r2SCAN+rVV10 run on AlHMe2 adsorbed on α-cristobalite SiO2(101) with 4.9 single silanols per nm², non-dissociative adsorption, θ = 0.61 nm⁻² (remark: this method missed its lab check; counts from the monomer, though the vapour can be largely dimers) finished: Ead (negative values indicate attraction to the surface) = -1.34 eV